DFT results

Compound; Method; r(C···H) of the scissile bond in the transition structure [Å]; Length of the forming H-O bond in the transition state [Å]; abs(ν_imag) at the TS, rigid slab [1/cm]; net charge on the adsorbate at the saddle point (Bader partitioning) [e]; ΔE_ZPE‡ for the forward reaction [eV]
step in which adsorbed CH3NC(CH3)O and adsorbed O react to give adsorbed CH3C(O)NCH2 and adsorbed OH on Ru(10-15); rev-vdW-DF2; 1.53; 1.14; 942; -1.24; -0.17